DFT results

a free-standing fluorite-type CeO2 (Fm-3m) nanosheet with (100) faces and 6 cation layers (double-sided HF adsorption, 3 per side per 29 Å² cell) was studied in r²SCAN+rVV10 (remark: not checked against measurements), where its effective coordination number in cation layer 1 (counted from the surface, mean of both faces) equals 7.9, its effective coordination number in cation layer 2 (counted from the surface, mean of both faces) equals 8.0 and its effective coordination number in cation layer 3 (counted from the surface, mean of both faces) equals 8.0.
Within r²SCAN+rVV10, a free-standing (101) film of 6 cation layers cut from rutile (P42/mnm) GeO2 (2×1 cell, with 5 HF taken up on each face per 46 Å² cell) (remark: not checked against measurements; some molecules are loosely bound and turn easily; sensitive to the arrangement of H) is found to have an effective coordination number in cation layer 1 (counted from the face with the higher vacuum level) of 5.9, an effective coordination number in cation layer 2 (counted from the face with the higher vacuum level) of 6.0, an effective coordination number in cation layer 3 (counted from the face with the higher vacuum level) of 6.0, an effective coordination number in cation layer 4 (counted from the face with the higher vacuum level) of 6.0, an effective coordination number in cation layer 5 (counted from the face with the higher vacuum level) of 6.0 and an effective coordination number in cation layer 6 (counted from the face with the higher vacuum level) of 5.8.
a free-standing (101) film of 8 cation layers cut from polar orthorhombic (Pca21) Hf0.5Zr0.5O2 (polar axis c, Hf and Zr in alternate planes, with 3 HF taken up on each face per 37 Å² cell) was studied in r²SCAN+rVV10 (remark: not checked against measurements; it may have no barrier to the lower form; only metastable), where its effective coordination number in cation layer 1 (counted from the polarization's positive face) equals 6.1, its effective coordination number in cation layer 2 (counted from the polarization's positive face) equals 6.5, its effective coordination number in cation layer 3 (counted from the polarization's positive face) equals 6.5, its effective coordination number in cation layer 4 (counted from the polarization's positive face) equals 6.4, its effective coordination number in cation layer 5 (counted from the polarization's positive face) equals 6.5 and its effective coordination number in cation layer 6 (counted from the polarization's positive face) equals 6.4.